Calculated properties

Calculations on C36H20N10O10Pb2 (P-1) with r2SCAN+rVV10 yield an O 2p PDOS per atom integrated over occupied states of 4.6, an O 2p-band center vs. VBM (occupied states) of -3.17 eV, a N 2p PDOS per atom integrated over occupied states of 3.2, a N 2p-band center vs. VBM (occupied states) of -4.40 eV, a H 1s PDOS per atom integrated over occupied states of 0.7 and a H 1s-band center vs. VBM (occupied states) of -5.82 eV. Calculations on PaPuO₄ (#141) with r2SCAN+U yield a Pa 6d PDOS per atom integrated over occupied states of 1.5, a Pa 6d-band center vs. VBM (occupied states) of -5.74 eV, a Pa 5f PDOS per atom integrated over occupied states of 1.5, a Pa 5f-band center vs. VBM (occupied states) of -4.06 eV, a Pu 6d PDOS per atom integrated over occupied states of 1.1 and a Pu 6d-band center vs. VBM (occupied states) of -5.20 eV.